Task: estimate the GGA-PBEsol result for La3Co3Bi (P63/m).
Answer: density of electronic states g(E) within roughly 0.4 eV on either side of the Fermi level 1.253 states/eV per atom, near-E_F spin polarization -42.53 % and largest on-site spin moment 0.908 Bohr magnetons

Q: What does r²SCAN give for an iron substitutional on copper (FeCu) (next to 7 Cu, 2 Ni and 3 Zn) in triclinic NiCu7Zn4 intermetallic (#2) (1 of 14 replaced)?
A: The ΔE_sub is 0.43 eV.